CaFeTeO6 (space group P312) by r2SCAN+U => ρ 4.65 g/cm3, energy relative to the most stable decomposition products 33 meV atom⁻¹